CuMgP2O7 [#2], (001) surface plane | r2SCAN+U+rVV10 | surface energy σ: 0.9 J m⁻²
calcium zirconium fluoride (Ca5Zr3F22) [#18], (010) surface plane | r²SCAN | surface energy σ: 0.7 J m⁻²
thorium germanide (ThGe2) [#63], (021) surface plane | r²SCAN | surface energy σ: 0.9 J m⁻²
LiGaSe2 [Pna21], (110) surface | r2SCAN+rVV10 | surface energy σ: 0.6 J m⁻²
titanium platinum antimonide (Ti6PtSb) [#200], (201) surface plane | r²SCAN | surface energy σ: 2.0 J m⁻²
MoSi8As7S8 [#1], (01-1) surface plane | r2SCAN+rVV10 | surface energy σ: 0.3 J m⁻²
calcium aluminum silicide (Ca3Al2Si2) [#71], (001) surface plane | r²SCAN | surface energy σ: 0.6 J m⁻²
calcium magnesium iron oxide (Ca4MgFe8O17) [#1], (111) surface plane | r2SCAN+U+rVV10 (remark: may be polar) | surface energy σ: 1.6 J m⁻²
zinc titanium niobium fluoride (Zn8Ti7NbF48) [#148], (0001) surface plane | r²SCAN | surface energy σ: 0.4 J m⁻²
Hf-Zr-Ga compound Hf5Zr5Ga6 [#38], (211) surface plane | r²SCAN | surface energy σ: 1.9 J m⁻²
Pa-Zr compound PaZr2 [#187], (11-20) surface plane | r2SCAN+rVV10 | surface energy σ: 1.9 J m⁻²
hafnium zirconium nitride (Hf4ZrN6) [#63], (130) surface plane | r²SCAN | surface energy σ: 1.8 J m⁻²